When a sheet of Ge2S3Se is calculated with r²SCAN, the hole effective mass (harmonic mean over directions) is 0.355 m₀.
We ran GGA-PBE on cubic tantalum carbide (-0.8% biaxial strain in the (001) plane) and found that its density of states within about 0.2 eV of the Fermi energy is 0.317 states/eV per atom, its avg. Fermi velocity vF is 9.528 10⁵ m/s, its strain energy is 3.406 meV atom⁻¹ and its mean in-plane stress σ∥ (positive = tensile) is -6.339 GPa.